Calculated properties

r²SCAN+rVV10 predicts that HfThSr<sub>2</sub>P<sub>4</sub> (#10) has a Fermi-level DOS projected onto Sr 4d orbitals (per eV per Sr atom) of 0.005, a Fermi-level DOS projected onto Th 6d orbitals (per eV per Th atom) of 0.006, a Fermi-level DOS projected onto Th 5f orbitals (per eV per Th atom) of 0.007, a Fermi-level DOS projected onto Hf 5d orbitals (per eV per Hf atom) of 0.007 and a Fermi-level DOS projected onto P 3p orbitals (per eV per P atom) of 0.008. r²SCAN+U gives FeNiCa<sub>2</sub>O<sub>6</sub> (#12) a Fermi-level DOS projected onto Ca 3d orbitals (per eV per Ca atom) of 0.016, a Fermi-level DOS projected onto Ni 3d orbitals (per eV per Ni atom) of 0.20, a Fermi-level DOS projected onto Fe 3d orbitals (per eV per Fe atom) of 0.13 and a Fermi-level DOS projected onto O 2p orbitals (per eV per O atom) of 0.25.